{"compound": "orthorhombic CoVO4", "space_group": "Cmcm, orthorhombic", "method": "r²SCAN+U", "specific heat cv at 298 K [J g⁻¹ K⁻¹]": 0.586}
{"compound": "monoclinic KLiMnO2", "space_group": "C2/m, monoclinic", "method": "r²SCAN+U", "specific heat cv at 298 K [J g⁻¹ K⁻¹]": 0.769}
{"compound": "KCu2VS4", "space_group": "Ama2", "method": "r2SCAN", "specific heat cv at 298 K [J g⁻¹ K⁻¹]": 0.516}
{"compound": "DyTaO4", "space_group": "P2/c", "method": "r2SCAN", "specific heat cv at 298 K [J g⁻¹ K⁻¹]": 0.278}
{"compound": "α-cobalt pyrophosphate", "method": "r²SCAN+U", "specific heat cv at 298 K [J g⁻¹ K⁻¹]": 0.618}
{"compound": "monoclinic magnesium sesquicarbide", "space_group": "C2/m, monoclinic", "method": "r2SCAN", "specific heat cv at 298 K [J g⁻¹ K⁻¹]": 1.01}
{"compound": "Sr2Mn(BO3)2", "space_group": "C2/m", "method": "r²SCAN+U", "specific heat cv at 298 K [J g⁻¹ K⁻¹]": 0.547}
{"compound": "rhombohedral TlErTe2", "space_group": "R-3m, rhombohedral", "method": "r²SCAN+rVV10", "specific heat cv at 298 K [J g⁻¹ K⁻¹]": 0.157}
{"compound": "monoclinic Ca5FeO6", "space_group": "C2/m, monoclinic", "method": "r²SCAN+U", "specific heat cv at 298 K [J g⁻¹ K⁻¹]": 0.712}
{"compound": "monoclinic Cu2WO5", "space_group": "C2/m, monoclinic", "method": "r2SCAN", "specific heat cv at 298 K [J g⁻¹ K⁻¹]": 0.392}
{"compound": "Rb2PrCl5", "space_group": "Pnma", "method": "r²SCAN+rVV10", "specific heat cv at 298 K [J g⁻¹ K⁻¹]": 0.393}
{"compound": "monoclinic Cu2ZnGeTeS3", "space_group": "Cm, monoclinic", "method": "r2SCAN", "specific heat cv at 298 K [J g⁻¹ K⁻¹]": 0.376}